DFT results

r²SCAN run on N_O in amorphous Ga-Zn oxide (Ga:Zn = 1:1), site: O, original coordination: 2 Ga (1.84, 1.86 Å) + 1 Zn (1.94 Å), Fermi level: CBM, reference states: ½N2 and ½O2 (remark: a learned potential made the glass; not checked against measurements, and a related check on crystals missed; one site in one model) finished: E_f (q = +1) = 5.72 eV, E_f (q = -1) = 4.01 eV
r²SCAN run on molecular O2 at an interstitial site in a-In-Zn-O (In:Zn atomic ratio 1:3), charge 0, as a triplet O2 molecule, with O bonded to no metal, and O bonded to Zn at 2.47 Å (remark: a learned potential made the glass) finished: interatomic distance in the O–O bond = 1.215 Å, highest harmonic vibrational frequency of the defect atoms (host fixed) = 1485 cm-1, mean Bader atomic charge Q_B of the specified O atoms = -0.09 e
r2SCAN+rVV10//rev-vdW-DF2 run on SiF3N(CH3)2 surface species on tetragonal MoSi2(110) with Mo and Si in the outermost layer (remark: the same calculation in rev-vdW-DF2 missed its lab check on binding energies) finished: harmonic free energy of adsorption at 10 Pa and 200 °C = 0.57 eV, harmonic free energy of adsorption at 10 Pa and 300 °C = 0.86 eV, harmonic free energy of adsorption at 10 Pa and 400 °C = 1.14 eV
r2SCAN+rVV10 run on Ru(0001), with a quarter layer of O in hcp hollows (2×2), surface Ru atom (bonded to 9 Ru, and to Cl of the adsorbate; 1.2 Å below the adsorbate-free surface's top heavy atom; one of 3 alike) beside intact adsorbed TiCl4, coverage 0.99 per nm² (remark: partly dissociated, with a bond stretched by over 18%; at best metastable, as a reacted form is lower; a bond of the surface opens) finished: shortest Ru–Ru bond length = 2.57 Å, upper end of the Ru–Ru bond-length range = 2.74 Å, length of the Ru-Cl bond to the adsorbed species = 2.42 Å